r2SCAN ΔSCF on HSE06 geometries gives a Ge atom (bonded to 2 Si at 2.39 to 2.69 Å and 2 Ge at 2.45 to 2.52 Å; 2.1 Å from the defect's centre; 6.6 Å into the Si0.5Ge0.5 from the interface) at a Ge vacancy (charge -2; 7.8 Å into the Si0.5Ge0.5 from the interface) in a stack of Si$_{0.5}$Ge$_{0.5}$ biaxially strained to match the underlying Si(001) substrate (remark: atoms' shifts narrowly missed their lab check; one small model of the interface) a core-level Ge 2p binding-energy shift (relative to the same atom without the defect) of -0.89 eV. r2SCAN predicts that Be on Al's site at the Al core of the 90° Shockley partial in AlAs (F-43m) (Burgers vector 1/6⟨112⟩, line along ⟨110⟩, glide plane (111), core structure: glide set, with the double-period reconstruction, one defect per 16.1 Å of line) (remark: this method missed its lab check in Si; includes the potential of a charged line, which depends on the cell) has a binding energy to the dislocation (positive if they attract, Fermi level at mid-gap, charge +1 at the core and -1 in the bulk) of 0.70 eV and a binding energy to the dislocation (positive if they attract, charge -1) of -0.26 eV. HSE06 predicts that zinc substituting for aluminum neighboring yttrium substituting for aluminum in alpha-Al$_2$O$_3$ (R$\bar{3}$c, #167) (charge +2, spin 3/2, about C1 symmetry, nucleus: Y with 8 O at 2.07 to 3.02 Å, part of the defect, 3.04 Å from the atom with the most spin) (remark: the ground state is unsure) has a net spin on the atom (in its Voronoi cell) of 0.012 electrons, a net s spin on the atom (in its PAW sphere) of 0.002 electrons, a net p spin on the atom (in its PAW sphere) of 0.019 electrons, a net d spin on the atom (in its PAW sphere) of 0.013 electrons and a net f spin on the atom (in its PAW sphere) of 0.004 electrons. LAK on r2SCAN geometries gives a Zn atom (bonded to 3 O; to 4 O without the defect; 1.95 Å from the defect) at an O vacancy (charge 0; the missing O was bonded to 1 Ga and 3 Zn; nearest metals Zn at 1.4 Å, Ga at 1.7 Å, Zn at 1.9 Å, Zn at 2.4 Å and Zn at 3.4 Å) in a-GaZnO (Ga:Zn = 1:2) (remark: such values missed their lab check; a learned potential made the glass) a quadrupole coupling C_Q of ⁶⁷Zn of 21.3 MHz. r2SCAN+rVV10 on rev-vdW-DF2 geometries predicts that an ordered monolayer of the carboxylic acid C19H38O2 (R-COOH → RCOO* + ½ H2, R = octadecyl) on unfunctionalized TiN(100) (remark: not checked against measurements; a small difference, which magnifies errors) has a reaction energy per added molecule (on going from 3.20 to 3.74 per nm², negative if favourable) of -4.8 eV and a reaction energy per added molecule (on going from 3.74 to 4.48 per nm², negative if favourable) of -4.1 eV. r2SCAN gives an O atom (bonded to 3 Ga; 2.70 Å from the defect) at an O vacancy holding one H (charge -1; as H on metal; the missing O was bonded to 3 Ga; nearest metals Ga at 1.5 Å, Ga at 1.7 Å, Ga at 2.0 Å, Ga at 3.1 Å and Ga at 3.3 Å) in Ga$_2$O$_3$ with an amorphous structure (remark: such values missed their lab check; a learned potential made the glass; metals trap two of the electrons) a quadrupole coupling C_Q of ¹⁷O of 6.11 MHz and a field-gradient asymmetry η of 0.31. HISS + one-dimensional multiphonon theory with HSE06 coupling predicts that carbon substituting for silicon neighboring boron substituting for silicon in beta-Si$_3$N$_4$ (P6$_3$/m, #176) (net spin 1 μB at charge 0 and 0 μB at charge -1, in a metastable form at charge -1) (remark: the pair isn't bound at some charges; from an extrapolated curve; such values missed their lab check badly, and real capture can be far faster) has a direct multiphonon capture cross-section at 300 K (hole capture at charge -1) of 7e-16 cm². HSE06 on r2SCAN geometries predicts that an In atom (bonded to 6 O; 2.93 Å from the defect) at interstitial H (charge -1; as a hydroxyl; nearest metals Ga at 2.4 Å, Ga at 2.5 Å, In at 2.6 Å, In at 2.9 Å and Ga at 3.3 Å) in amorphous mixed oxide of indium, gallium and zinc in the atomic proportions 3:2:1 (remark: such values missed their lab check, which had only other elements; a learned potential made the glass; metals trap two of the electrons, and in HSE06 such forms are almost never as stable as charge +1) has a quadrupole coupling C_Q of ¹¹⁵In of 141 MHz. LAK on r2SCAN geometries predicts that an O atom (bonded to 1 In and 3 Zn; to 1 In and 2 Zn without the defect; 3.52 Å from the defect) at an O vacancy (charge +2; the missing O was bonded to 2 In and 2 Zn; nearest metals In at 2.4 Å, In at 2.4 Å, Zn at 2.5 Å, Zn at 2.5 Å and Zn at 2.8 Å) in a-InZnO (In:Zn = 1:2) (remark: such values missed their lab check; a learned potential made the glass; includes a lasting rearrangement of the glass) has a quadrupole coupling C_Q of ¹⁷O of 3.71 MHz. PBEsol on r2SCAN geometries predicts that a tantalum interstitial defect in titanium aluminum nitride (TiAlN$_2$) (I4$_1$/amd, #141) (an ordered alloy) (remark: not checked against measurements; it pushes an atom of Al off its site) has a solution energy (against bulk Ta) of 8.35 eV. r2SCAN predicts that GaP (F-43m) with a substitutional silicon concentration of 1.5×10²¹ cm⁻³ (6.25% of the gallium sublattice) (periodic array of neutral dopants, at the undoped r2SCAN lattice, no spin-orbit coupling) (remark: the same calculation in HSE06 missed its lab check; the sampled k-points may miss some valleys) has an optical effective mass (undoped host with as many electrons in jellium) of 0.401 m_e and a unscreened plasma energy (undoped host with as many electrons in jellium) of 2.30 eV. RPBE predicts that zirconium nitride (ZrN) (Fm$\bar{3}$m, #225) (in uniaxial strain normal to (100), lateral lattice held) has a true tensile stress (at 1.2% tensile strain) of 5.43 GPa, a true tensile stress (at 3% tensile strain) of 12.3 GPa, a true tensile stress (at 6% tensile strain) of 20.7 GPa and a true tensile stress (at 9% tensile strain) of 26.0 GPa. PBEsol ΔSCF on r2SCAN+rVV10 geometries gives an F atom (bonded to C; one of 3 alike) of intact adsorbed CF4 on bare monoclinic ZrO2(-111) (coverage 0.75 per nm²) (remark: its lab check passed, but had no case like this) a core-level F 1s binding energy (from the vacuum level of the adsorbate-free surface, calibrated to one measured line) of 695.00 eV. r2SCAN+rVV10 gives the etch step (*Ge)GeH2(OH) → *GeH + GeH(OH)(g) (GeH(OH) leaving) on Ge(111), with one H on each top Ge atom (1.25 nm² cell) a change in the cell's outward dipole (at the transition state, from the surface before the step) of 0.35 e Å, a Hirshfeld charge of the reacting H atom (at the transition state) of -0.03 e and a change in the cell's outward dipole (after the step, with any gaseous product gone, from the surface before the step) of 0.14 e Å. harmonic transition-state theory on rev-vdW-DF2 predicts that the reaction WI2* → WI* + I* on W(110) (remark: this method missed its lab check on barriers; a pose with a barely broken bond is lower; the barrier may be too low, as DFT didn't follow the whole path) has a log10 of the backward rate constant in s⁻¹ (300 °C, per site at unit coverages) of 13.1. HSE06 gives Sb_Si at a Si dangling-bond site backed by three Si atoms near the Si(001)/HfO$_2$ interface (0.6 Å into the Si from interface 1, the upper (001) face of Si against HfO2) (remark: one site in one model; not checked against measurements) a passivation reaction energy (negative if exothermic) exchanging atoms with rhombohedral Sb and Si (Fermi level at mid-gap of Si) of -0.99 eV.